{"formula": "Si at the coincidence interface of Cu(001) with TiN(001)", "case": "one solute atom per 0.83 nm², matched at 13:9 surface cells, rotated by 33.7°, TiN strained by 1.5% and 1.5%", "xc": "r²SCAN", "remark": "not checked against measurements; an idealized interface, with no sites tried inside the TiN", "free-surface segregation energy of a solute from a substitutional site in bulk Cu to the Cu fracture surface (negative if bound) [eV]": -0.42}
{"formula": "Ar at the coincidence interface of Cu(111) with β-Si3N4(0001)", "case": "one solute atom per 0.50 nm², matched at 9:1 surface cells, rotated by 0°, Si3N4 strained by -0.3% and -0.3%", "xc": "r²SCAN", "remark": "not checked against measurements; an idealized interface, with no sites tried inside the Si3N4; the conductor would break within itself first; the fracture surfaces are metastable", "free-surface segregation energy of a solute from a substitutional site in bulk Cu to the Cu fracture surface (negative if bound) [eV]": -6.07}